{"compound": "metallic rhodium (Rh)", "space_group": "Fm-3m", "system": "ledge along [001] on the (110)-oriented surface, no reconstruction, monolayer-high, from the (650) vicinal surface with 14.7 Å wide terraces", "method": "RPBE on rescaled PBEsol geometries", "remark": "the same calculation in r2SCAN+rVV10 missed its lab check; not converged with the slab's thickness or the k-mesh", "step energy per repeat unit along the edge [meV]": 237, "step line energy [meV/Å]": 61.6}